Within strained cells' stresses (r2SCAN+rVV10), Sr2SbBr (R-3m) (temperature: 900, bands: hse06, carriers: holes, doping: 19) is found to have an AMSET input longitudinal modulus of 48 GPa. Within strained cells' stresses (r2SCAN+rVV10), InGeTe3 (P-31m) (temperature: 900, carriers: electrons, doping: 19) is found to have an AMSET input longitudinal modulus of 47 GPa. Within strained cells' stresses (r2SCAN), CdCu2SiSe3S (Cm) is found to have an AMSET input longitudinal modulus of 107 GPa. Cd3Se2S (Cc) was studied in strained cells' stresses (r2SCAN), where its AMSET input longitudinal modulus equals 75 GPa. Within strained cells' stresses (r2SCAN), Ga2GeS (I-42d) (temperature: 900, bands: hse06, carriers: electrons, doping: 19) is found to have an AMSET input longitudinal modulus of 116 GPa. In4Se3S (Cm) (temperature: 300, bands: hse06, carriers: electrons, doping: 19) was studied in strained cells' stresses (r2SCAN+rVV10), where its AMSET input longitudinal modulus equals 49 GPa. the yttrium bismuth selenide YBiSe3 (R3m) was studied in strained cells' stresses (r2SCAN+rVV10), where its AMSET input longitudinal modulus equals 62 GPa. Ag2CdSiTe4 (I-42m) (temperature: 300, bands: hse06, carriers: holes, doping: 19) was studied in strained cells' stresses (r2SCAN+rVV10), where its AMSET input longitudinal modulus equals 66 GPa.